DFT results

4H-SiC, Be_Si–Cl_C pair, ground-state structure at each charge state q by DD-r2SCAN (remark: not checked against measurements) => minimum eigenvalue of the elastic dipole tensor P(q = -1), electron chemical potential at the VBM (positive for a defect that expands the host) 10.6 eV, intermediate principal value of the force dipole tensor (elastic dipole, positive for dilation of the crystal) in the -1 charge state, E_F at the valence band top 14.1 eV, largest principal value of the elastic dipole tensor in charge state -1 with the Fermi level at the VBM (positive for lattice expansion) 16.6 eV